Calculated properties

We ran PET-MAD-S 1.6 (machine-learned potential) on BaCaAg2As2 in P-3m1, trigonal (+2% equibiaxial strain in (11-20), other strain components zero) and found that its elastic strain energy is 7.117 meV/atom and its mean biaxial stress (tension positive) is 2.191 GPa.
When RbKCaH4 in I4mm, tetragonal (shear strain of +1.8% between the [001] and [100] directions) is calculated with SevenNet-l3i5 (machine-learned potential), the elastic strain energy is 0.282 meV/atom and the τ_shear is 0.240 GPa.